Simulation summary

La$_{2}$PtAl (Amm2, No. 38)
functional: DFT (r2SCAN)
formation energy: -0.81 eV per atom

Ag$_{4}$GeTe$_{3}$ (Cc, No. 9)
functional: r²SCAN+rVV10
formation energy: 0.01 eV per atom

CuAg$_{5}$ (Cm, No. 8)
functional: DFT (r2SCAN)
electrons per atom (filled shells, Cu 3d): 9.8
band centre from the Fermi level (filled shells, Cu 3d): -2.39 eV
electrons per atom (filled shells, Ag 4d): 9.9
band centre from the Fermi level (filled shells, Ag 4d): -4.84 eV

Sc$_{2}$PtAg (P4/mmm, No. 123)
functional: DFT (r2SCAN)
unscreened plasma energy of free electrons: 5.69 eV
least unscreened plasma energy over polarisations: 5.50 eV
lowest plasmon: 11.94 eV
plasmonic quality −ε1/ε2 at 633 nm: 0.77
sunlight absorbed by an opaque piece: 40 %
daylight through a 10 nm film: 57 %

TlMnCrS$_{3}$ (P2$_{1}$/m, No. 11)
functional: DFT (r2SCAN)
energy above hull: 33 meV/atom
cohesive energy: 3.85 eV/atom
density: 5.18 g/cm³
formation energy with spin-orbit coupling: -0.883 eV/atom

Ba$_{2}$LaMoO$_{6}$ (C2/m, No. 12)
functional: hybrid DFT (HSE06)
computed band gap: 1.39 eV

Ta2V4Zn3N3 (C2/c)
functional: DFT (r2SCAN)
states at the Fermi level: 0.46 per eV per atom

CsCuAl$_{2}$Br$_{8}$ (P-3, No. 147)
functional: hybrid DFT (HSE06)
computed least direct gap: 3.98 eV
computed band gap with spin-orbit coupling: 3.90 eV